First-principles data

## amorphous InGaZnO4 (a-InGaZnO4), O atom (bonded to 3 In and 1 Ga at 1.91 to 2.22 Å), defect-free, melt-quenched sample 4
HSE06 on r²SCAN geometries results
remark: such values missed their lab check; a learned potential made the glass
NQCC C_Q for ¹⁷O: 2.11 MHz